Computed values

crystal & space group & method & result \\
\hline
Nb5B8Cl2 & Immm & r2SCAN+rVV10 & formation enthalpy -0.90 eV per atom \\
CsOH & R3m & at 0 K, r2SCAN & maximum clamped Pockels coefficient r^S 12.04 pm/V; max. n³r^S 48.9 pm/V; n³r^S/ε in the optimum orientation (ε ∥ applied field) 2.71 pm/V \\